Simulation summary

r2SCAN+rVV10 gives the etch step (*O)SiF3 + COF2(g) → *OCOF + SiF4(g) (COF2 breaking the last Si-O back bond; once the site has reacted with 1 HF) on low-quartz SiO₂ (0001) surface covered with geminal silanols at 9.7 OH groups per nm² (1.44 nm² slab model) (remark: charges from the smooth valence density) an AIM atomic charge of the reacting O at the TS geometry of -1.41 e, an AIM atomic charge of the reacting Si at the TS geometry of 3.29 e, an AIM atomic charge of the reacting C at the TS geometry of 2.31 e and an AIM atomic charge of the reacting F at the TS geometry of -0.66 e.